{"formula": "tetragonal Pd₂PtAl", "sg": "P4/mmm", "xc": "HSE06", "E_f [eV/atom]": -0.7}
{"formula": "tetragonal HfPtPdZn", "sg": "I-4m2", "xc": "r2SCAN", "E_f [eV/atom]": -0.9}
{"formula": "orthorhombic YScAg₂S₄", "sg": "Cmm2", "xc": "r2SCAN+rVV10", "E_f [eV/atom]": -1.5}
{"formula": "rhombohedral AlZrCN", "sg": "R3m", "xc": "MACE-MPA-0 (machine-learned potential)", "E_f [eV/atom]": -0.8}
{"formula": "orthorhombic PbZn₃SSe₃", "sg": "Pmm2", "xc": "PET-MAD-S 1.6 (machine-learned potential)", "E_f [eV/atom]": -0.7}
{"formula": "tetragonal LuYInGa", "sg": "P4mm", "xc": "PBEsol", "E_f [eV/atom]": -0.5}
{"formula": "tetragonal Ga₇NAs₆", "sg": "I-4m2", "xc": "r2SCAN", "E_f [eV/atom]": -0.4}
{"formula": "Cs2YLuS4", "sg": "P-3m1", "xc": "PET-MAD-S 1.6+D3(BJ) (machine-learned potential)", "E_f [eV/atom]": -2.2}
{"formula": "tetragonal IrCuAl₄", "sg": "I422", "xc": "r2SCAN", "E_f [eV/atom]": -0.4}
{"formula": "triclinic Hf₂Zr₄Ga₃N₃", "sg": "P1", "xc": "LDA", "remark": "doubtful: it includes the strain energy of another functional's geometry", "E_f [eV/atom]": -1.4}
{"formula": "monoclinic Zr₄CN₂O", "sg": "P2/m", "xc": "PBEsol", "remark": "doubtful: two programs disagree under PBEsol", "E_f [eV/atom]": -1.9}
{"formula": "orthorhombic ordered Cs₀.₅Rb₀.₅Te", "sg": "Pmc2₁", "xc": "WC", "remark": "doubtful: it includes the strain energy of another functional's geometry", "E_f [eV/atom]": -0.8}
{"formula": "trigonal SrLaAg₂Ga₂", "sg": "P-3m1", "xc": "MS-PBEl", "E_f [eV/atom]": -0.5}
{"formula": "tetragonal TaVAl₂", "sg": "P4/mmm", "xc": "r2SCAN", "E_f [eV/atom]": -0.3}
{"formula": "tetragonal HfPdCuSi₂", "sg": "I-4m2", "xc": "r2SCAN", "E_f [eV/atom]": -0.6}
{"formula": "MoRu2Al", "sg": "P4/mmm", "xc": "r2SCAN+rVV10", "remark": "doubtful: it includes the strain energy of another functional's geometry", "E_f [eV/atom]": -0.4}
{"formula": "rhombohedral Hf₂TaV₃N₆", "sg": "R32", "xc": "HSE06", "remark": "doubtful: it includes the strain energy of another functional's geometry", "E_f [eV/atom]": -1.2}
{"formula": "tetragonal TaZn₂Si", "sg": "P4/mmm", "xc": "vdW-DF2", "remark": "doubtful: it relaxed to a cell whose proportions differ from the given one's by over 8%", "E_f [eV/atom]": 0.2}
{"formula": "trigonal BaNi₂As₂", "sg": "P-3m1", "xc": "TM", "E_f [eV/atom]": -0.5}
{"formula": "tetragonal NaAgGa₂Te₄", "sg": "I-4", "xc": "optB88-vdW", "E_f [eV/atom]": -0.4}
{"formula": "tetragonal ordered ScW₀.₅Mo₀.₅", "sg": "P4mm", "xc": "r2SCAN", "E_f [eV/atom]": 0.1}
{"formula": "tetragonal Nb₂TaIr", "sg": "P4₂/mmc", "xc": "HSE06", "E_f [eV/atom]": -0.6}
{"formula": "tetragonal Cu₅InGe", "sg": "P4/mmm", "xc": "HSE06", "remark": "doubtful: it includes the strain energy of another functional's geometry", "E_f [eV/atom]": 0.0}
{"formula": "orthorhombic magnesium sulfate", "sg": "Pmn2₁", "xc": "PBEsol", "E_f [eV/atom]": -2.1, "measured": "MgSO4 (orthorhombic): formation enthalpy = -1278.2 kJ/mol (298 K)"}